When MgCd₅Zn₆S₉Se₃ in Cm (well-separated dopants) is calculated with optB88-vdW+U (remark: doubtful: it includes the strain energy of another functional's geometry), the pair interaction energy (negative = attractive) is 0.219 eV.
We ran r²SCAN on TiV13Co2 in Imma (middle pair) (remark: doubtful: the cells may differ in a second way, such as a distortion that only some of them made, so their differences needn't come from the stated change) and found that its pair interaction energy (negative = attractive) is -0.100 eV.
We ran PET-MAD-S 1.6 (machine-learned potential) on Sr₂Ca₂La₄In₇Sn in R3̄m (well-separated dopants) and found that its pair interaction energy (negative = attractive) is -0.004 eV.
We ran r²SCAN on Cd8PS5Te2 in P1 (close pair) and found that its pair interaction energy (negative = attractive) is -0.265 eV.
When Ir₄ZnSn₇ in Amm2 (intermediate pair) is calculated with r2SCAN+SOC (remark: doubtful: it includes the strain energy of another functional's geometry), the pair interaction energy (negative = attractive) is 0.013 eV.
When La₆Pd₉Au₃Si₂Sb₁₀ in P2 (well-separated dopants) is calculated with optB88-vdW (remark: doubtful: it includes the strain energy of another functional's geometry), the pair interaction energy (negative = attractive) is -0.234 eV.
When SnPt₁₁Al₄ in Pm (well-separated dopants) is calculated with SevenNet-l3i5 (machine-learned potential) (remark: doubtful: this method may have relaxed the cell to another structure than the given one), the pair interaction energy (negative = attractive) is -0.262 eV.
When SbSe₁₁Cl₆ in P1 (dopants close together) is calculated with HSE06+D3(BJ) (remark: doubtful: it includes the strain energy of another functional's geometry), the pair interaction energy (negative = attractive) is -0.997 eV.
When Ga8PGeAs5Sb in P1 (far pair) is calculated with PET-OMAD-S (machine-learned potential), the pair interaction energy (negative = attractive) is 0.077 eV.
When ZrSn3S5BrTe2 in Cm (far pair) is calculated with r2SCAN+SOC (remark: doubtful: it includes the strain energy of another functional's geometry), the pair interaction energy (negative = attractive) is -0.047 eV.
When Al₂In₁₃Ga₉Se₂₄ in P31m (dopants close together) is calculated with r2SCAN+D4, the pair interaction energy (negative = attractive) is 0.224 eV.
When Ti₂Nb₆GaB₇ in Cm (well-separated dopants) is calculated with SevenNet-l3i5 (machine-learned potential), the pair interaction energy (negative = attractive) is -0.024 eV.